Computed values

Compound	Space group	Case	Method	Result
MgZn7O8	C2	neutral Zn vacancy (site 3 of 4), 32-atom cell, from the pure elements	PBEsol	formation energy E$_f$ 5.60 eV
La2Cu2O5	Pbam	(010) surface, 15.6 Å film	r2SCAN	work function φ 4.03 eV
Mn5Al8	R3m	Ni substituting for Al (next to 8 Al and 4 Mn), 1 in 16	PET-OMat-S (machine-learned potential)	substitutional energy -0.48 eV
HfAsP	P4/nmm, #129	(100) slab, 10.7 Å film	r2SCAN	surface formation energy 1.43 J/m2